ZrInN2 in P4/nmm, #129, 2/2 SL; WC; formation energy: -0.80 eV per atom
zinc-blende ZnSe in F-43m; DFT (r2SCAN); formation energy: -0.85 eV per atom [experimental value: formation enthalpy = -163 kJ/mol, or -0.8447 eV/atom (298 K)]
InBP2 in R3m; DFT (r2SCAN) (remark: doubtful: it includes the strain energy of another functional's geometry); formation energy: 0.07 eV per atom
YScCu2 in Fm-3m, #225; PET-OMAD-S (machine-learned potential); formation energy: -0.23 eV per atom
CoCuAl2 in Fm-3m; WC; formation energy: -0.37 eV per atom
MgZnSSe in R3m, #160; DFT-PBE; formation energy: -1.00 eV per atom
SnW3O8 in Immm; LAK (remark: doubtful: it includes the strain energy of another functional's geometry); formation energy: -1.96 eV per atom
KNbO2 in P63/mmc; DFT-PBEsol; formation energy: -2.24 eV per atom